First-principles data

formula  symmetry  method  remark  result
tetragonal Ca1 Ga3 La2 Pd4  No. 115  r²SCAN  -  main component Vzz of the EFG tensor at Ca 2.83 ×10²¹ V/m²; quadrupole asymmetry parameter for calcium 0.00; magnitude of the Ca quadrupole coupling constant 2.79 MHz; highest ν_NQR(Ca) 0.598 MHz; main component Vzz of the EFG tensor at La -5.43 ×10²¹ V/m²; quadrupole asymmetry parameter for lanthanum 0.61
trigonal As2 Ca1 Rh2 Y1  No. 164  r²SCAN  -  unscreened Drude ħω_p 5.17 eV; lowest bare plasma energy over all polarisations 2.57 eV; first (lowest) plasmon energy 15.84 eV; negative of the ratio of the real to the imaginary part of the permittivity at 633 nm 0.03; solar absorptivity of the opaque material 42 %; visible light transmission (VLT) through a 10 nm film 43 %
cubic Gd1 O6 Ra2 U1  No. 225  r²SCAN+U  -  average Bader charge of Ra 1.62 e; average Bader charge of Gd 2.12 e; average Bader charge of U 2.76 e; average Bader charge of O -1.35 e
orthorhombic P1 Rb1 Se6  No. 29  r²SCAN  -  band gap Eg neglecting spin-orbit coupling (r2SCAN) 2.12 eV
orthorhombic Al3 In1 V12  No. 47  r²SCAN  -  resistivity–mean free path product along the worst axis 25.4 ×10⁻¹⁶ Ω m²
hexagonal Cs1 Mo3 S3  No. 176  r²SCAN  -  main component Vzz of the EFG tensor at Cs 6.76 ×10²¹ V/m²; quadrupole asymmetry parameter for cesium 0.00; magnitude of the Cs quadrupole coupling constant 0.560 MHz; highest ν_NQR(Cs) 0.120 MHz; main component Vzz of the EFG tensor at Mo 6.79 ×10²¹ V/m²; quadrupole asymmetry parameter for molybdenum 0.74
tetragonal Cu1 Mg3 Pd12  No. 123  r²SCAN  -  resistivity–mean free path product along the worst axis 10.3 ×10⁻¹⁶ Ω m²
CrSnSe4  C2/m  r²SCAN+rVV10  metallic, and in good metals electrons carry most of the heat  bulk/shear modulus ratio 2.73; speed of sound (longitudinal) 3.26 km s⁻¹; transverse speed of sound 1.62 km s⁻¹; average speed of sound 1.81 km s⁻¹; T_Debye 189 K; κ_min 0.44 W/(m·K)
triclinic C14H11EuN2O11  No. 2  r²SCAN+rVV10  -  electron effective mass for density of states calculations 14 m_0; CB effective density of states at room temperature 1.3e+21 cm⁻³; E(next same-spin CB) − E(lowest CB) 0.01 eV; absolute energy difference between the majority- and minority-spin conduction band edges 2.21 eV; hole effective mass mp* 25 m_0; density of states effective mass of holes 7.3 m_0
tetragonal Ca1 In8 Li4  No. 139  r²SCAN  -  main component Vzz of the EFG tensor at Li 0.01 ×10²¹ V/m²; main component Vzz of the EFG tensor at Ca 1.09 ×10²¹ V/m²; quadrupole asymmetry parameter for calcium 0.00; magnitude of the Ca quadrupole coupling constant 1.08 MHz; highest ν_NQR(Ca) 0.231 MHz
C3H4N8O4  P-1  r²SCAN+rVV10  -  formation enthalpy -0.04 eV atom⁻¹
Sr2FeAlO6  Fm-3m  r²SCAN+U  -  density of states at the Fermi energy 0.065 per eV per atom
LiMg2Ga  Fm-3m  r²SCAN  -  absorption cross section per unit volume of a small sphere in water from 400 to 700 nm 5.4 μm²/μm³; absorption cross section per unit volume of a small sphere in water from 700 to 1350 nm 1.2 μm²/μm³
tetragonal Cs3 Ga8 In1  No. 119  r²SCAN shifted to the HSE06 gap  -  n(E ⊥ c) at 589 nm 3.77; index of refraction for c-polarized light (589 nm) 5.77
orthorhombic C2 Co1 La1  No. 38  r²SCAN  -  imaginary dielectric function ε2 (interband only) at 0.5 eV 3.7; imaginary dielectric function ε2 (interband only) at 0.75 eV 6.1; imaginary dielectric function ε2 (interband only) at 1 eV 19; imaginary dielectric function ε2 (interband only) at 1.25 eV 24; imaginary dielectric function ε2 (interband only) at 1.5 eV 19; imaginary dielectric function ε2 (interband only) at 2 eV 14
monoclinic Ba1 C2 O6 Pb1  No. 15  r²SCAN  -  calculated min. direct gap (incl. SOC) 4.31 eV